| Crystal | Case | Method | Remark | Result |
|---|---|---|---|---|
| initially bare Si(100), with buckled dimers (p(2×2)), then modified (added Cl: 8.5 per nm²) | recoil ejection of Cl from the surface, kick along the outward normal to the Cl atom, which has 1 Cl-Si bond to the surface and is outermost, 1.18 nm² cell at 0 K, one trajectory after a recoil of 4.509 eV | r²SCAN molecular dynamics | may be off, as the trajectory didn't conserve energy well | gain in potential energy (at 10.49 fs) 0.65 eV; gain in potential energy (at 23.27 fs) 1.61 eV; gain in potential energy (at 39.39 fs) 2.40 eV; gain in potential energy (at 105.2 fs) 2.88 eV; gain in potential energy (at 176.65 fs) 3.23 eV; gain in potential energy (at 243.97 fs) 2.94 eV |
| clean (110)-oriented molybdenum surface | one impact of a neutral 50 eV Ar atom, 0° off normal, aimed 0.1 Å from the center of the most open top-layer hollow, initial line of flight 1.56 and 1.72 Å from two top Mo atoms, T_sub = 0 K, depth w.r.t. the uppermost host atom (+ below, − above) | r²SCAN molecular dynamics | one trajectory, not a mean | gain in potential energy (at 27.9 fs) 21.17 eV; gain in potential energy (at 34.1 fs) 21.23 eV; gain in potential energy (at 38.5 fs) 28.40 eV; gain in potential energy (at 66.8 fs) 25.67 eV; gain in potential energy (at 123.9 fs) 34.52 eV; gain in potential energy (at 158.3 fs) 32.99 eV |
| pristine monoclinic HfO2(-111) | one impact of a neutral 25 eV He atom, θ = 0° from the surface normal, impact parameter b = 0.80 Å (O, depth 1.2 Å) and 1.59 Å (Hf, depth 1.2 Å), T_slab = 0 K, depth = 0 at the topmost host atom, negative above | r²SCAN molecular dynamics | the total energy wasn't well conserved; one trajectory, not a mean | gain in potential energy (at 13.1 fs) 4.00 eV; gain in potential energy (at 15.2 fs) 3.26 eV; gain in potential energy (at 26 fs) 16.11 eV; gain in potential energy (at 41.7 fs) 10.77 eV; gain in potential energy (at 85.3 fs) 14.14 eV; gain in potential energy (at 179.6 fs) 12.64 eV |
| AlN(0001), with NH2 on three in four of the top Al atoms and NH3 on the rest | recoil ejection of NH3 from the surface, kick along the outward normal to the group NH3 as a whole, which has 1 N-Al bond to the surface and whose N lies 0.61 Å below the highest atom, 1.00 nm² cell at 0 K, one trajectory after a recoil of 2.618 eV | r²SCAN molecular dynamics | may be off, as the trajectory didn't conserve energy well | gain in potential energy (at 10.3 fs) 0.80 eV; gain in potential energy (at 23.8 fs) 1.63 eV; gain in potential energy (at 40.3 fs) 2.03 eV; gain in potential energy (at 64.3 fs) 1.94 eV; gain in potential energy (at 89.8 fs) 1.91 eV; gain in potential energy (at 119.8 fs) 2.26 eV |
| reconstructed F-terminated a-Al2O3 surface | one impact of a neutral 25 eV H atom, incident along the surface normal, aim point 0.1 Å from the topmost Al, trajectory 0.84 Å from F (1.3 Å above the top) and 0.10 Å from a top Al, T = 0 K, depth measured down from the topmost host atom (negative above) | r²SCAN molecular dynamics | one trajectory, not a mean; a learned potential made the glass | gain in potential energy (at 5.6 fs) 21.27 eV; gain in potential energy (at 6.6 fs) 5.92 eV; gain in potential energy (at 8.6 fs) 0.33 eV; gain in potential energy (at 10.5 fs) 0.65 eV; gain in potential energy (at 11.5 fs) 0.86 eV; gain in potential energy (at 13.4 fs) 1.24 eV |
| clean Al(111) surface after addition of 3.6 O/nm² | recoil ejection of AlO from the surface, AlO with its shared ligands kicked outward normal to the surface, its Al bonded to 6 surface Al and 1 surface O atoms, its O atoms making 2 bonds to surface Al, Al 0.61 Å under the uppermost atom, 0.83 nm², 0 K, one run at 12.33 eV recoil | r²SCAN molecular dynamics | - | gain in potential energy (at 175.65 fs) 9.20 eV |
| β-Si3N4(0001) with 6.0 NH2 and 6.0 NH per nm², then modified (NH2 replaced by F: 0.7 per nm²) | recoil ejection of SiF from the surface, T = 0 K, supercell area 1.50 nm², one trajectory following a 21.81 eV outward normal recoil of the whole SiF species, with its Si atom 2.32 Å deeper than the topmost atom and 3 Si–N bonds to the surface | r²SCAN molecular dynamics | - | gain in potential energy (at 62.81 fs) 16.65 eV; gain in potential energy (at 82.31 fs) 16.09 eV; gain in potential energy (at 110.78 fs) 16.51 eV; gain in potential energy (at 145.65 fs) 16.47 eV |
| rearranged form of bare β-Ga2O3(010), then modified (O replaced by 2 F: 0.7 per nm²) | recoil ejection of GaF from the surface, kick along the outward normal to the group GaF as a whole with ligands that it shared with its neighbours, which has 3 Ga-O and 1 F-Ga bonds to the surface and whose Ga lies 0.53 Å below the highest atom, 1.37 nm² cell at 0 K, one trajectory after a recoil of 16.23 eV | r²SCAN molecular dynamics | - | gain in potential energy (at 9.01 fs) 1.79 eV; gain in potential energy (at 19.04 fs) 4.19 eV; gain in potential energy (at 29.08 fs) 6.17 eV; gain in potential energy (at 41.99 fs) 7.65 eV; gain in potential energy (at 55.82 fs) 8.33 eV; gain in potential energy (at 71.67 fs) 9.44 eV |